{"compound": "HfTaSi", "space_group": "Ima2, orthorhombic", "method": "r2SCAN", "volume [Å³/atom]": 17.1}
{"compound": "Sr₂Ca₂Zn₃", "space_group": "R3̄m, rhombohedral", "method": "PET-OMat-S (machine-learned potential)", "volume [Å³/atom]": 31.6}
{"compound": "Ti₂In₂N", "space_group": "R3̄m, rhombohedral", "method": "SevenNet-0 (machine-learned potential)", "volume [Å³/atom]": 16.8}
{"compound": "Sn3SSe5", "space_group": "P31m", "method": "PET-MAD-S 1.6+D3(BJ) (machine-learned potential)", "volume [Å³/atom]": 25.5}